Computed values

According to r²SCAN+rVV10, the reaction Hhfac → hfac* + H* (by O-H scission; Hhfac = hexafluoroacetylacetone (enol)) on clean Ru(0001) (1.01 nm² cell) has a Bader charge of the reacting Ru atom at the transition state of 0.19 e, a Bader charge of the reacting O atom at the transition state of -1.03 e and a Bader charge of the reacting H atom at the transition state of 0.20 e.